A neutral copper interstitial (Cu_i) in KO8S2V [C2/m] (simulation box of 36 atoms) was studied in r2SCAN+D3(BJ), where its total spin moment per cell equals 7 μ_B and its maximum local spin moment equals 2.005 μ_B. Within r2SCAN+D3(BJ), a neutral vacancy on the zinc sublattice (V_Zn) (6-fold site) in Mg-Cu-Zn compound MgCu6Zn6 [P6/mmm] (simulation box of 39 atoms) is found to have a density of electronic states g(E) within roughly 0.4 eV on either side of the Fermi level of 0.281 states/eV per atom. A gold-for-palladium substitution (Au_Pd) in magnesium rhodium palladium boride (MgRh2PdB) [P2/m] (1/6 substitution) was studied in DFT-r2SCAN, where its a-axis lattice constant equals 4.086 angstrom, its b-axis lattice constant equals 4.086 angstrom, its cell parameter along the c axis equals 4.142 angstrom, its average bond length at the dopant site (2 nearest neighbors) equals 2.134 angstrom and its ΔV/V (per-atom volumes) equals 0.583 %. Neutral rhodium on the scandium site (Rh_Sc) in Sc-Rh-Ni-Zn compound ScRhNiZn [F-43m] (32 atoms per supercell, pure elements as reference) was studied in PET-MAD-S 1.6 (machine-learned potential), where its E_form equals 2.05 eV. Within HSE06+D3, a two-dimensional crystal of At2CLu2 [P-3m1] (3 monolayers) is found to have a cleaving energy of 0.25 J m⁻². Within RPA@r2SCAN, BaO6SrTaZr [F-43m] (remark: doubtful: the cell and its end members may not have kept one structure) is found to have an energy of mixing ΔE_mix (reference states: Ba2ZrTaO6 and Sr2ZrTaO6, both in space group Fm-3m) of 3.752 meV atom⁻¹. yttrium scandium gallium oxide (YSc2GaO) [Cmcm] was studied in DFT-HSE06, where its density of electronic states g(E) within roughly 0.4 eV on either side of the Fermi level equals 0.551 states/eV per atom and its energy of mixing ΔE_mix (reference states: Y3GaO and Sc3GaO, both in space group Cmcm) equals 59.01 meV atom⁻¹. Within DFT-r2SCAN, the (10-10) surface of Ir-Co-Ni-Ga compound IrCo2NiGa4 [R-3m] (4.7 Å thick layer) is found to have a density of electronic states g(E) within roughly 0.2 eV on either side of the Fermi level of 0.444 states/eV per atom, a degree of spin polarisation around EF of -17.97 % and a maximum local spin moment of 1.823 μ_B. Within r2SCAN+D4, the (100) surface of Ag-Zn compound AgZn4 [C2/m] (11.8 Å thick layer) is found to have a surface energy per unit area of 0.93 J m⁻². Within MACE-MPA-0 (machine-learned potential), the Ni-Pd-Ti compound NiPd3Ti4 [Cm] (remark: doubtful) is found to have a V/N of 15.1 Å3/atom. The (010) surface of MgRhSi2 [Cmcm] (17.9 Å film) was studied in DFT-PBEsol, where its density of electronic states g(E) within roughly 0.2 eV on either side of the Fermi level equals 0.247 states/eV per atom. A slab cut parallel to the (001) plane of Co-Ni compound Co5Ni2 (film thickness ~11 Å, {210}-oriented with respect to the parent cubic axes, Ru in place of the outermost Co) was studied in DFT-PBEsol, where its density of electronic states g(E) within roughly 0.2 eV on either side of the Fermi level equals 1.172 states/eV per atom, its degree of spin polarisation around EF equals -30.17 % and its maximum local spin moment equals 1.721 μ_B. The (10-10) surface of strontium nickel silicide (SrNiSi2) [R-3m] (6.7 Å thick layer) was studied in DFT (LDA), where its work function φ equals 3.80 eV. Within SevenNet-0 (machine-learned potential), the (100) surface of CuOSeY [P4/nmm] (9.6 Å thick layer) is found to have a surface energy per unit area of 0.79 J m⁻². The (010) surface of Al5NAs4 [Cm] (7.7 Å film) was studied in DFT-r2SCAN, where its surface energy per unit area equals 0.69 J m⁻². hafnium vanadium tantalum carbide (HfV2Ta6C6) [Immm] was studied in DFT-r2SCAN, where its formation energy equals -0.65 eV per atom. Within HISS, a neutral vacancy on the aluminum sublattice (V_Al) in manganese aluminum tin carbide (Mn4AlSnC2) [P-6m2] (simulation box of 32 atoms) (remark: not the ground state) is found to have a density of electronic states g(E) within roughly 0.4 eV on either side of the Fermi level of 0.306 states/eV per atom, a degree of spin polarisation around EF of 18.94 % and a maximum local spin moment of 3.466 μ_B. S substituting for Te (10-fold site) in Tl5Te3 [I4/mcm] (1 in 12) was studied in DFT-r2SCAN, where its substitution energy equals 0.06 eV. Within DFT-r2SCAN, a slab cut parallel to the (110) plane of BrMgSbSe2 (with a thickness of about 11 Å, orientation given in the ordered crystal's own axes) is found to have a CBM depth below vacuum of 4.16 eV. Within PET-OMat-S (machine-learned potential), the (101) surface of Mg-Pt compound Mg5Pt3 [I4/mcm] (9.4 Å thick layer) is found to have a surface energy per unit area of 1.02 J m⁻². A germanium-for-gallium substitution (Ge_Ga) in GaKPo2 [I4/mcm] (1/8 substitution) was studied in DFT-HSE06 (remark: doubtful), where its computed widest gap in the density of states around EF equals 0.265 eV and its total spin moment per cell equals 1 μ_B. Within DFT (LDA), the (11-20) surface of Sc-Zr compound Sc3Zr [P-6m2] (6.5 Å thick layer) (remark: doubtful: it includes the strain energy of another functional's geometry) is found to have a surface energy per unit area of 1.50 J m⁻². NiWO4 [P2/c] was studied in HLE16 (remark: not the ground state), where its magnetic moment equals 0.33 Bohr magnetons per atom. Within sX-LDA, ordered In0.4Al0.6P0.8Sb0.2 [R3m] is found to have a computed min. direct gap of 0.775 eV and a hole conductivity effective mass (directional harmonic mean) of 0.275 m_e. Within DFT (LDA), YGa3Al2 [P-3m1] is found to have a density of electronic states g(E) within roughly 0.2 eV on either side of the Fermi level of 0.212 states/eV per atom. A cobalt-for-gallium substitution (Co_Ga) (site 1 of 2) in hexagonal gallium sesquisulfide [P61] (1/12 substitution) was studied in r2SCAN+rVV10, where its computed widest gap in the density of states around EF equals 0.694 eV and its computed energy gap between occupied and unoccupied states equals 0.309 eV. Experiment gives undoped Ga2S3 (α, monoclinic, Cc) an optical gap of 3.44 eV. Within MACE-MPA-0 (machine-learned potential), a neutral vacancy on the sulfur sublattice (V_S) (site 2 of 3) in S3Se2TeZn6 [P3m1] (36 atoms per supercell, pure elements as reference) is found to have an E_form of 3.61 eV. The (010) surface of Pd5CuGa6 [Cmmm] (6.5 Å film) was studied in DFT-PBEsol, where its work function φ equals 4.77 eV. rock salt plutonium arsenide was studied in DFT-r2SCAN (remark: doubtful: it includes the strain energy of another functional's geometry), where its formation energy equals -1.44 eV per atom. The (10-11) surface of barium calcium phosphide (BaCa2P2) [P-3m1] (10.8 Å thick layer) was studied in vdW-DF2, where its ionisation energy equals 3.57 eV. Within r2SCAN+D4, a phosphorus-for-selenium substitution (P_Se) in Ag3BrSe3Te [R3m] (1/12 substitution) is found to have a total spin moment per cell of 1 μ_B and a maximum local spin moment of 0.307 μ_B. Within DFT-PBEsol, the (11-20) surface of ClF6K [R-3] (3.7 Å thick layer) is found to have a computed bandgap of 2.97 eV.